DFT results

OH/H-terminated Ge(100)-(2×1) (one of each per dimer, all OH on the same side of the dimer row), surface Ge atom (bonded to 3 Ge, and to I of the adsorbate; 1.7 Å below the adsorbate-free surface's top heavy atom) beside reacted SiH2I2 (split into H3IO2Si (with H2O2 from the slab, with no bond to the surface), H (on Ge) and I (on Ge)), θ = 0.78 nm⁻² by PBEsol ΔSCF on r2SCAN+rVV10 geometries (remark: its lab check passed, but had no case like this; a 3p hole stands in for the 3d one; other products may be lower) → EB(Ge 3d5/2) (adsorbate-free surface E_vac = 0, calibrated to one experimental line) 34.31 eV, XPS chemical shift of Ge 3d5/2 from the substrate component 0.44 eV